DFT results

We ran HSE06 on As2 Mg1 Zn2 (P-3m1) (with the lattice vectors of MgZn2P2) and found that its lowest optical phonon at the zone centre (negative if imaginary) is 91.54 cm⁻¹.

When F6 Ge1 Li1 Na1 (P312) is calculated with r2SCAN, the lowest optical phonon at the zone centre (negative if imaginary) is 124.6 cm⁻¹, the mean electronic relative permittivity is 1.911, the long-wavelength refractive index (mean over directions) is 1.383 and the birefringence (extraordinary less ordinary index) is -0.023.

When Co1 Rh1 Ta1 (C2/m) ((001) in-plane biaxial strain of -1.5%, no out-of-plane cell relaxation) is calculated with PET-OMat-S (machine-learned potential), the lowest optical phonon at the zone centre (negative if imaginary) is 107.8 cm⁻¹.

When strontium zinc oxide (R-3m) ((10-10) in-plane biaxial strain of -1%) is calculated with r²SCAN+D4, the lowest optical phonon at the zone centre (negative if imaginary) is 118.1 cm⁻¹, the mean electronic relative permittivity is 3.209 and the long-wavelength refractive index (mean over directions) is 1.792.

We ran PET-MAD-S 1.6+D3(BJ) (machine-learned potential) on monoclinic NO2 (P21/c) (at 4 GPa) and found that its lowest optical phonon at the zone centre (negative if imaginary) is 77.88 cm⁻¹.

When Cd2 S3 Sn1 (P-3m1) is calculated with LDA, the lowest optical phonon at the zone centre (negative if imaginary) is 69.94 cm⁻¹.

We ran PBEsol on ordered Mg0.75Cd0.25Te0.25S0.75 (R3m) (under uniaxial strain of +0.5% in the [11-20] direction) and found that its lowest optical phonon at the zone centre (negative if imaginary) is 59.84 cm⁻¹, its mean electronic relative permittivity is 5.115 and its long-wavelength refractive index (mean over directions) is 2.262.

We ran r2SCAN on Cu3 S4 Sb1 (P-43m) (remark: doubtful) and found that its lowest optical phonon at the zone centre (negative if imaginary) is 75.34 cm⁻¹.

We ran PBEsol on Hf1 Mn2 Pt9 (P-3m1) and found that its lowest optical phonon at the zone centre (negative if imaginary) is 79.50 cm⁻¹.

When Mg1 Pb1 S4 Sn1 Zn1 (P2/m) ([010] axis strained by +2.4%, remaining dimensions unchanged) is calculated with CHGNet 0.3.0 (machine-learned potential), the lowest optical phonon at the zone centre (negative if imaginary) is -90.17 cm⁻¹.

We ran LDA on SrMgIn2 (Fm-3m) and found that its lowest optical phonon at the zone centre (negative if imaginary) is 78.98 cm⁻¹.

We ran HSE06 on Al2 Sb4 Sn1 Zn1 (I-42m) and found that its lowest optical phonon at the zone centre (negative if imaginary) is 60.23 cm⁻¹.

We ran PBEsol on Ge2 La2 Sc1 (Immm) and found that its lowest optical phonon at the zone centre (negative if imaginary) is 90.70 cm⁻¹, its electron-phonon coupling constant λ is 0.309 and its electrons' mean free path at 300 K is 4.262 nm.

When Al2 Ga2 Lu1 N5 (R3m) is calculated with SevenNet-l3i5 (machine-learned potential), the lowest optical phonon at the zone centre (negative if imaginary) is 49.91 cm⁻¹.

When Pb3GeO6 (R-3) (on the lattice of Pb3SnO6) is calculated with PBEsol, the lowest optical phonon at the zone centre (negative if imaginary) is 76.32 cm⁻¹.

We ran MEAM (force field) on Co4 Ni1 (Immm) ((100) in-plane biaxial strain of +1.2%) and found that its lowest optical phonon at the zone centre (negative if imaginary) is 124.1 cm⁻¹.